Calculated properties

crystal; space group; system; theory; remark; formation energy in the +2 charge state with the Fermi level at the valence band maximum [eV]; formation energy in the +1 charge state with the Fermi level at the valence band maximum [eV]; formation energy in the 0 charge state with the Fermi level at the valence band maximum [eV]; formation energy in the -1 charge state with the Fermi level at the valence band maximum [eV]; formation energy in the -2 charge state with the Fermi level at the valence band maximum [eV]; E_form (E_F at midgap) [eV]
Mg3CdTe4; P-43m; Pb on Cd's site, an ordered alloy, in the growth that favours it most, with chemical potentials relative to the elements of -0.88 eV for Pb and -0.94 eV for Cd; r2SCAN+rVV10 with HSE06 band edges; not checked against measurements; -0.17; 0.06; 0.89; 3.95; 7.29; 0.89